crystal, space group, system, theory, remark, result
beta-AlLi, "Fd-3m, No. 227", -, PBE, -, mean atomic volume 16.1 Å^3/atom
GaB4N3As2, Cm, -, PET-OMAD-S+D3(BJ) (machine-learned potential), without LO-TO splitting, highest optical phonon frequency at Γ 1306 1/cm
WHfN₂, "P-6, No. 174", +1.5% biaxial strain in the (0001) plane, PET-MAD-S 1.6 (machine-learned potential), -, E_strain 8.929 meV atom⁻¹; average in-plane stress (tensile positive) 8.271 GPa
pyrochlore Zr₂Lu₂O₇, -, -, PBEsol, -, E_form -3.51 eV/atom
In₃PAs₂, "C222, No. 21", -, PBE0, doubtful: it includes the strain energy of another functional's geometry, ΔE relative to the I-4m2 configuration -0.562 meV atom⁻¹
Ni₃VSi₈, "Cmmm, No. 65", -, r2SCAN, -, DOS near EF (about ±0.4 eV) 0.387 states/eV per atom
W2MoCrC4, Pmm2, Pmm2 order with 44% unlike pairs, r2SCAN, -, theoretical Eg 0.00 eV
FeLiP, "P4/nmm, No. 129", +3% uniaxial strain along [001], vdW-DF2, -, DOS near EF (about ±0.2 eV) 0.591 states/eV per atom; E_strain 3.618 meV atom⁻¹; longitudinal stress in uniaxial tension (+) or compression (−) 2.795 GPa
NiCuSe₂, "P3m1, No. 156", -, PET-OMat-S (machine-learned potential), -, E_form -0.14 eV/atom
TiZrN₂, "P4/mmm, No. 123", -, revTPSS, -, theoretical Eg 0.00 eV
In4NPAs2, R3m, -, PET-MAD-S 1.6 (machine-learned potential), -, E_form -0.15 eV/atom
Pb2TiSiO6, Fm-3m, -, r2SCAN, doubtful, electron effective mass 1.76 m₀